Ag8Sn (space group I4/mmm) by r2SCAN → formation energy 0.01 eV per atom
SrMg2YAu4 (space group R-3m), Au(Mg)⁰ center, supercell size: 32 atoms, reference: pure elements by r2SCAN → ΔEf 0.18 eV
LaCu4AsP2 (space group P4/nmm), P(Cu)⁰ center, supercell size: 32 atoms, reference: pure elements by PBEsol → ΔEf 1.91 eV
NbNiGe(001) (space group I4/mmm), t_film = 6.4 Å by HSEsol (remark: doubtful: it includes the strain energy of another functional's geometry) → surface energy σ 2.29 J/m²
Cs2YbCl4 (space group I4/mmm), V(Cl)⁰ center (next to 1 Yb), calculated in a cell of 35 atoms by r2SCAN (remark: 4f levels left out; 4f moments left out) → total spin moment ms of the cell 1 Bohr magnetons, largest single-site spin moment (m_max) 0.099 Bohr magnetons
VMo4Si3, (101) film, ~11 Å thick, indexed on the ordered crystal's axes by HISS → calculated energy band gap 0.00 eV
MoSiGe (space group P3212) by PBEsol (remark: doubtful) → k at 589 nm 2.420
SrHOI (space group P63mc), neutral I interstitial, 32-atom cell, from the pure elements by r2SCAN+rVV10 → ΔEf 2.00 eV
Pt5Cu(100) (space group C2/m), t_film = 11.6 Å by r2SCAN → surface energy σ 1.93 J/m²
InSnSb(11-20) (space group P63mc), t_film = 4.2 Å by HSE06 (remark: doubtful: it includes the strain energy of another functional's geometry) → surface energy σ 0.34 J/m²
Rh6PtGa (space group C2/m), Ga(Rh)⁰ center (next to 2 Ga, 2 Pt and 8 Rh), supercell size: 32 atoms, reference: pure elements by optB88-vdW (remark: doubtful: it includes the strain energy of another functional's geometry) → ΔEf -0.74 eV
orthorhombic YFeO3(001), t_film = 10.3 Å by HSE06 (remark: doubtful: it includes the strain energy of another functional's geometry) → surface energy σ 0.69 J/m²
Sc4GeN3 (space group P63/mmc), Sn substituting for Ge, 16.7% Sn by GAM → density of states within about 0.4 eV of the Fermi energy 0.210 states/eV per atom
RbMnSe2(100) (space group I-4m2), t_film = 7.9 Å by PBEsol+DMFT → largest persistent d-electron local moment in the paramagnet 3.868 Bohr magnetons, highest instantaneous on-site magnetic moment of the d electrons 4.005 Bohr magnetons
Rh5Pt2 (space group I4/mmm), (100) surface, 5.4 Å film by BLYP → calculated energy band gap 0.00 eV
Sc2CoSiGe (space group C2/m) by r2SCAN → Debye temperature from elastic wave velocities 520.7 K
Ca4Sn3GeN8 (space group R-3m), Bi substituting for Sn, 1 in 6 by r2SCAN → a-axis lattice constant 6.586 angstrom, c-axis lattice parameter 16.50 angstrom, avg. dopant–NN distance (6 neighbors) 2.353 angstrom, volume change per atom 2.230 %
Sr4Sn2Bi5(100) (space group P2/m), t_film = 16.0 Å by LDA (remark: doubtful) → density of states within about 0.2 eV of the Fermi energy 0.620 states/eV per atom
MnCr2TeO8 (space group Cmmm), V(O)⁰ center (next to 2 Cr and 1 Te), calculated in a cell of 24 atoms by PBEsol (remark: not the ground state) → density of states within about 0.4 eV of the Fermi energy 0.389 states/eV per atom, spin polarisation near the Fermi level 45.66 %, total spin moment ms of the cell 15.7 Bohr magnetons, largest single-site spin moment (m_max) 2.391 Bohr magnetons
SrMg2PtIn (space group I4mm), Mg(Pt)⁰ center, supercell size: 25 atoms, reference: pure elements by r2SCAN+SOC (remark: doubtful: it includes the strain energy of another functional's geometry) → ΔEf 2.33 eV
Pt5Al(110) (space group P4/mmm), t_film = 9.8 Å by LDA → E_vac − EF 5.64 eV
Ir8Pt (space group I4/mmm), O(i)⁰ center, calculated in a cell of 27 atoms by vdW-DF2 → density of states within about 0.4 eV of the Fermi energy 1.013 states/eV per atom
PbO (space group P4/nmm), Ta substituting for Pb, 12.5% Ta by HSE06 → calculated occupied-unoccupied gap 0.000 eV
Cd5Zn2Se7 (space group Cm), S(Se) center (site 1 of 7), 1 of 21 replaced by PBEsol → substitution energy -0.18 eV
Ca2SnO4 (space group Pbam) by HISS → calculated maximum gap around the Fermi energy 5.505 eV, calculated occupied-unoccupied gap 5.505 eV; vs experimental value: band gap = 5.05 eV
SrPdAuSi2 (space group I-4m2) by PET-MAD-S 1.6 (machine-learned potential) → lowest q = 0 optical phonon frequency ν_opt (minus sign if imaginary) 72.29 cm^-1
Ta2NbRu2Cu(110) (space group P4mm), t_film = 6.4 Å by HSE06 → density of states within about 0.2 eV of the Fermi energy 0.435 states/eV per atom
ZrFeH (space group Pmma) by HSE06 → calculated energy band gap 0.00 eV
TaVAl6 (space group P4/mmm), Ge(Al) center (next to 8 Al and 4 V), 16.7% Ge substitution by r2SCAN → density of states within about 0.4 eV of the Fermi energy 0.426 states/eV per atom
Mg3YLu3Co2 (space group Pm) by HSE06 → calculated energy band gap 0.00 eV
Ti3WRu2, (110) film, ~9 Å thick by HSE06 → calculated energy band gap 0.00 eV
MgB7 (space group Imma) by PET-OMat-S (machine-learned potential) → formation energy -0.13 eV per atom